We ran GGA-PBE on L12 Pd3Pt (Pm-3m) and found that its mixing enthalpy (reference states: Pd and Pt, both in space group Fm-3m) is -13.47 meV per atom.
We ran r²SCAN on PdPt3 (Pm-3m) (remark: doubtful: it includes the strain energy of another functional's geometry) and found that its mixing enthalpy (reference states: Pd and Pt, both in space group Fm-3m) is -29.89 meV per atom.